When tetragonal TlCs2H2 [P4/nmm] is calculated with r²SCAN, the total magnetic moment per atom is 0.00 μB/atom.
When vacancy-ordered double perovskite HfCs2I6 is calculated with an optimally tuned hybrid with spin-orbit coupling, the computed energy band gap is 3.99 eV.